Computed values

In2S3 (space group Cm) by LDA -> theoretical largest gap near E_F 0.637 eV, theoretical HOMO-LUMO gap 0.637 eV; vs measured: In2S3 (I41/amd): band gap 2.1 eV
AgRhSnS4 (silver rhodium tin sulfide) (space group Imma, No. 74), neutral Rh vacancy defect (VRh), 28-atom host supercell, chemical potentials taken from the elemental phases by PET-OMAD-S (machine-learned potential) -> formation enthalpy 4.22 eV
WIr intermetallic (space group P4/mmm, No. 123), (110) slab, thickness t = 9.7 Å by PBEsol -> work function 4.86 eV
NiAg2Cu5 intermetallic (space group R3m, No. 160) by PBEsol -> electronic density of states near the Fermi level (within about 0.4 eV) 0.487 states/eV per atom, spin polarization near the Fermi level -12.78 %, maximum site-projected spin moment 0.236 μ_B
Pb4S2SeTe (space group C2), neutral Pb-on-Te antisite, 32-atom cell, from the pure elements by r²SCAN -> formation enthalpy 2.50 eV
YHf2Rh3 (space group P4/mmm) by PBEsol (remark: without LO-TO splitting) -> highest phonon wavenumber at q = 0 (without LO–TO splitting) 171 1/cm
RbScO2 (space group I-42d), (110) surface, 6.3 Å film by HSE06 -> surface energy per unit area 1.00 J/m2
BaPd2Ga intermetallic (space group P6_3/mmc, No. 194) by PET-OMat-S (machine-learned potential) -> bulk modulus B_0 50 GPa